Simulation summary

Within PBE0-D3(BJ), the gas-phase reaction WHBr3 → WBr2 + HBr (remark: not checked against measurements; a ground state's spin is unsure) is found to have a reaction enthalpy at 298 K of 274.7 kJ/mol and a reaction entropy at 298 K and 1 bar of 150 J/(mol K).